Formula & Space group & System & Method & Remark & Result \\
\hline
V5OsSi2 & P-4m2 & - & HISS+SOC & - & DOS near EF (about ±0.2 eV) 0.327 states/eV per atom \\
hexagonal NiPdSr₂ & P6₃/mmc, hexagonal & - & r²SCAN+rVV10 & - & DOS near EF (about ±0.2 eV) 0.565 states/eV per atom; electron spin polarization in an energy window around EF -2.12 %; maximum atom-resolved spin moment 0.321 μB \\
rhombohedral nickel diselenide & R3̄m, rhombohedral & - & r²SCAN-L & - & DOS near EF (about ±0.2 eV) 0.624 states/eV per atom; average band velocity magnitude at EF 3.505 10⁵ m/s \\
tetragonal titanium tritelluride & P4/mmm, tetragonal & +2% biaxial strain in the (110) plane & r2SCAN meta-GGA & - & DOS near EF (about ±0.2 eV) 0.508 states/eV per atom; average band velocity magnitude at EF 7.539 10⁵ m/s; electron spin polarization in an energy window around EF 47.71 %; maximum atom-resolved spin moment 1.645 μB; E(ε) − E(0) 9.375 meV per atom; mean biaxial stress (tension positive) 2.422 GPa \\
tetragonal BFeY & P4/nmm, tetragonal & - & r2SCAN meta-GGA & doubtful: it relaxed to a cell whose proportions differ from the given one's by over 8% & DOS near EF (about ±0.2 eV) 0.580 states/eV per atom; electron spin polarization in an energy window around EF -27.07 %; maximum atom-resolved spin moment 1.848 μB \\
cubic ordered Hf₀.₅Zr₀.₅Ni₂ & F4̄3m, cubic & - & HSE06 hybrid DFT & - & DOS near EF (about ±0.2 eV) 0.450 states/eV per atom \\
tetragonal AlNi₄Si₃Y₂ & P4̄m2, tetragonal & - & HSE06 hybrid DFT & - & DOS near EF (about ±0.2 eV) 0.358 states/eV per atom \\
Hf2NbC2N & Imm2 & - & MS-PBEl & - & DOS near EF (about ±0.2 eV) 0.278 states/eV per atom \\
trigonal AsGa₄N₂P & P3m1, trigonal & - & DFT (PBEsol) & - & DOS near EF (about ±0.2 eV) 0.099 states/eV per atom \\
tetragonal AsNi₆Ti & P4/mmm, tetragonal & - & LAK & - & DOS near EF (about ±0.2 eV) 0.564 states/eV per atom \\
cubic AlMnNbNi & F4̄3m, cubic & - & HSE06 hybrid DFT & doubtful: a missing or small moment may come from starting with too little spin, or none & DOS near EF (about ±0.2 eV) 0.593 states/eV per atom; average band velocity magnitude at EF 3.459 10⁵ m/s; polycrystalline shear modulus in the Voigt-Reuss-Hill approximation 79.55 GPa; Young's modulus (Voigt–Reuss–Hill average) 210.9 GPa; second-order elastic constant C11 249.2 GPa; second-order elastic constant C12 177.4 GPa \\
trigonal Au₂CdGa₂La & P3̄m1, trigonal & -1.5% uniaxial strain along [0001] & r2SCAN meta-GGA & - & DOS near EF (about ±0.2 eV) 0.471 states/eV per atom; uniaxial tensile stress (negative in compression) -0.993 GPa \\